Computed values

- TaSi3C4 (P3m1), neutral Ta-on-Si antisite (site 1 of 3), 32-atom cell, from the pure elements: DFT (PBE) E_f 2.02 eV
- wurtzite AlP (P63mc), neutral H interstitial, 36-atom cell, Al-rich: DFT (PBEsol) (remark: doubtful) E_f 1.91 eV
- Ge3C (P-6m2), neutral C vacancy, 32-atom cell, Ge-rich: MACE-MPA-0 (machine-learned potential) E_f 1.27 eV
- 4H-germanium (P63/mmc), neutral vacancy (Vac_Ge) (site 1 of 2), under -3% of biaxial strain in the (0001) plane, 32-atom cell, from the pure elements: r2SCAN meta-GGA (remark: doubtful: it includes the strain energy of another functional's geometry) E_f 2.79 eV
- trigonal TaWS3Te (P3m1), neutral interstitial S (S_i), 24-atom cell, from the pure elements: revTPSS (remark: doubtful: it includes the strain energy of another functional's geometry) E_f 3.47 eV
- trigonal ZrSiC2 (P3m1), neutral Zr vacancy defect (Vac_Zr) (site 1 of 3), 36-atom cell, from the pure elements: MACE-MPA-0 (machine-learned potential) E_f 5.68 eV
- rutile-type ruthenium(IV) oxide, neutral F interstitial (F_i), 24-atom cell, O-rich: revTPSS (remark: doubtful: it includes the strain energy of another functional's geometry) E_f 1.84 eV
- orthorhombic Y3Sc4InN8 (Pmmm), neutral Y antisite on the Sc site (Y_Sc), 32-atom cell, from the pure elements: DFT (PBE) (remark: doubtful: it includes the strain energy of another functional's geometry) E_f 0.45 eV
- triclinic In2GaAlO6 (P1), neutral O vacancy defect (Vac_O) (next to 3 In), 30-atom cell, from the pure elements: SevenNet-l3i5+D3(BJ) (machine-learned potential) E_f 2.61 eV
- trigonal InGa3SeS3 (P3m1), neutral Se vacancy defect (Vac_Se), 32-atom cell, from the pure elements: MACE-MPA-0+D3(BJ) (machine-learned potential) E_f 2.74 eV
- HfZrH4 (C2/m), neutral Hf-on-Zr antisite, 24-atom cell, from the pure elements: PET-OMat-S (machine-learned potential) E_f 0.28 eV
- trigonal ordered Hf0.75Zr0.25S2 (P-3m1), neutral H interstitial (H_i), 36-atom cell, from the pure elements: DFT (PBE) (remark: doubtful: it includes the strain energy of another functional's geometry) E_f 0.96 eV
- tetragonal Zn3S2Se (I-4m2), neutral Se vacancy defect (Vac_Se), under -1.5% of biaxial strain in the (001) plane, 30-atom cell, from the pure elements: DFT (PBEsol) E_f 3.18 eV
- cubic Mo (molybdenum) (Im-3m), neutral N interstitial (N_i), 32-atom cell, from the pure elements: r2SCAN+rVV10 E_f 0.51 eV
- trigonal Sn2GeSeTe2 (P3m1), neutral Sn vacancy defect (Vac_Sn) (next to 6 Te), 24-atom cell, from the pure elements: WC (remark: doubtful: it includes the strain energy of another functional's geometry) E_f 1.20 eV
- orthorhombic CoNiSi2 (Pmc21), neutral Si vacancy defect (Vac_Si) (next to 4 Co, 2 Ni and 2 Si), 32-atom cell, from the pure elements: DFT (PBEsol) E_f 3.43 eV
- trigonal Ge5Si (P3m1), neutral Si antisite on the Ge site (Si_Ge) (site 2 of 5), 24-atom cell, Ge-rich: r2SCAN meta-GGA (remark: doubtful: it includes the strain energy of another functional's geometry) E_f -0.09 eV
- tetragonal TiNiSi2 (P4/mmm), neutral Si vacancy defect (Vac_Si), 32-atom cell, from the pure elements: PET-OMat-S (machine-learned potential) E_f 0.70 eV
- trigonal In2Ga3AlN6 (P3m1), neutral N vacancy defect (Vac_N) (site 1 of 6), 48-atom cell, from the pure elements: r2SCAN+rVV10 (remark: doubtful: it includes the strain energy of another functional's geometry) E_f 3.05 eV
- In2AlGaN4 (Pm), neutral In interstitial, 32-atom cell, from the pure elements: DFT-LDA E_f 7.38 eV
- HfZrC2 (R-3m), neutral C vacancy, 28-atom cell, from the pure elements: WC (remark: doubtful: it includes the strain energy of another functional's geometry) E_f 1.43 eV
- monoclinic AlCu (P21/m), neutral Al vacancy defect (Vac_Al) (10-fold site), 32-atom cell, Cu-rich: DFT (PBEsol) E_f 0.76 eV
- HfTiS2Se2 (P2/m), neutral Ti vacancy, 24-atom cell, from the pure elements: PET-OMat-S (machine-learned potential) (remark: doubtful: it includes the strain energy of another functional's geometry) E_f 6.21 eV
- trigonal Cd3Se2Te (P3m1), neutral Te vacancy defect (Vac_Te) (site 2 of 2), 36-atom cell, from the pure elements: DFT (PBE) (remark: doubtful: it includes the strain energy of another functional's geometry) E_f 1.54 eV